Simulation summary

monoclinic CdSnGeZnO4 in No. 6 | PBEsol | bulk modulus K: 61 GPa